First-principles data

According to MS0, Nb2MoReSe8 (P3m1) (remark: doubtful: it includes the strain energy of another functional's geometry) has a ΔH_f of -0.58 eV atom⁻¹.
According to MACE-MPA-0 (machine-learned potential), Sr2BiPO6 (Cmc21) has a ΔH_f of -2.66 eV atom⁻¹.
At the HSE06 level, Ga2PtLa (No. 65) (remark: doubtful: it includes the strain energy of another functional's geometry) shows a ΔH_f of -1.03 eV atom⁻¹.
According to r²SCAN, CsRbIn2Br4 (P1) has a ΔH_f of -1.46 eV atom⁻¹.
According to LDA, InZr3N (No. 221) (remark: doubtful: it includes the strain energy of another functional's geometry) has a ΔH_f of -1.07 eV atom⁻¹.
At the PBEsol level, Ti2MnFeIr2Al2 (P-4m2) shows a ΔH_f of -0.77 eV atom⁻¹.
At the mBEEF level, InNi8CuSn2 (P3m1) (remark: doubtful: it includes the strain energy of another functional's geometry) shows a ΔH_f of -0.08 eV atom⁻¹.
At the PBEsol level, Y2CrTeO8 (Cmmm) shows a ΔH_f of -2.32 eV atom⁻¹.
At the PBEsol level, Ag3Ni3La2Sr (No. 189) shows a ΔH_f of -0.13 eV atom⁻¹.
According to LDA, MoY2Pb3O9 (No. 164) (remark: doubtful: it includes the strain energy of another functional's geometry) has a ΔH_f of -2.49 eV atom⁻¹.
According to PBEsol, AlGa3N2As2 (R3m) has a ΔH_f of -0.19 eV atom⁻¹.
According to PBEsol, W4N3 (No. 65) has a ΔH_f of -0.24 eV atom⁻¹.